Simulation summary

Q: What does r²SCAN on r²SCAN+rVV10 geometries give for one Ne atom in bond-switching model of amorphous SiO2 at normal density (remark: not checked against measurements; the glass is a bond-switching model)?
A: The median over 5 cells of the minimum solution energy (relative to the free gas, negative if bound) is -0.07 eV.

Q: What does r²SCAN on r²SCAN+rVV10 geometries give for one CO2 molecule in porous organosilicate glass (SiCOH) with two methyl groups to three Si (modelled as Si27C18O45H54) (remark: not checked against measurements; the glass is a bond-switching model)?
A: The median over 5 cells of the minimum solution energy (relative to the free gas, negative if bound) is -0.18 eV.

Q: What does r²SCAN on r²SCAN+rVV10 geometries give for one H2O molecule in Si28B24N54C8H10 model of amorphous SiBCN with 8 at.% hydrogen (remark: not checked against measurements; the glass is a bond-switching model; for the intact gas, which may also react with the glass)?
A: The median over 5 cells of the minimum solution energy (relative to the free gas, negative if bound) is -0.72 eV.